First-principles data

We ran r²SCAN on Te_P in CuPSr [P6_3/mmc] (substitution level 1/8) (remark: doubtful) and found that its N(E) within ~0.4 eV of E_F is 0.203 states/eV per atom.
When HfZrSi2O8 [I-4] is calculated with GGA-PBE, the mean atomic volume is 10.0 Å^3/atom.
We ran GGA-PBE on TlAgAl2F8 [I4/mmm] and found that its electron band mass is 1.53 m0.
We ran LDA on the (100) surface plane of AlAs2In2Sb [Imm2] (4.4 Å slab) (remark: doubtful: it includes the strain energy of another functional's geometry) and found that its surface energy σ is 0.56 J m-2.